Simulation summary

When Al4SiO8 (No. 216) is calculated with DD-r2SCANH, the calculated band gap is 6.69 eV. In the lab, Al4SiO8 (mullite, Pbam) shows a band gap of 7.7 eV (single crystal, 2:1-mullite).
When CaB2O4 (calcium metaborate) (No. 15) is calculated with r²SCAN, the formation energy is -2.91 eV per atom. Experimentally, CaB2O4 (Pbcn) has a formation enthalpy of -2031 kJ/mol (298 K).
We ran r2SCAN+rVV10 on a (110)-oriented surface of indium gallium nitride InGa3N4 (No. 215) and found that its surface energy is 2.01 J/m².
We ran r2SCAN+rVV10 on the barium strontium bismuth fluoride Ba6SrBi3F8 (No. 99) and found that its bulk modulus is 44 GPa.
When the gold tantalum telluride Au3TaTe4 (No. 215) (temperature: 300, bands: hse06, carriers: holes, doping: 19) is calculated with AMSET without the carriers' screening of phonons (r2SCAN's bands fitted to HSE06's, with spin-orbit coupling), the mobility of holes at 300 K by AMSET is 294 cm²/(V s), the mobility of holes at 300 K by AMSET along the second-best axis is 294 cm²/(V s), the share of polar phonons in the pure crystal's scattering of holes at 300 K is 94 %, the rate at which polar phonons scatter holes in the pure crystal at 300 K is 16.5 per ps, the mobility with 10¹⁹ holes per cm³ at 300 K by AMSET is 177 cm²/(V s) and the conductivity with 10¹⁹ holes per cm³ at 300 K by AMSET is 284 S/cm.
When the beryllium aluminum chromium oxide BeAlCrO4 (No. 62) is calculated with r2SCAN+U, the shear modulus is 148 GPa and the Young's modulus is 366 GPa.
We ran r²SCAN on In4Ge4O13F (No. 44) (no spin) and found that its calculated band gap is 0.00 eV.
When intermetallic Re8OsPt (No. 6) is calculated with r²SCAN, the magnetic moment is 0.00 μB per atom.
When the indium aluminum sulfide InAlS2 (No. 140) is calculated with HSE (remark: or more), the least vertical distance from the electrons' band to the next, near its edge, in HSE06 is 3 eV.
We ran r²SCAN on Y3Zr9Pt9Au3Sb14As2 (No. 146) and found that its calculated Kane energy of the transition across the least direct gap is 0.38 eV.
When La2RhSi3 (P6/mmm) is calculated with r²SCAN, the bulk modulus is 100 GPa.
We ran DD-r2SCANH with spin-orbit coupling on Na2SbAsSe4 (No. 5) and found that its calculated band gap is 1.02 eV.